[DFT-PBEsol] Ge2C [I41/amd], (1 1 0) surface, d_slab = 14.7 Å: electron work function = 5.0 eV
[r2SCAN+D3(BJ)] Mo4TaSe10 [P1], 2D sheet, 2 monolayers: electron work function = 5.6 eV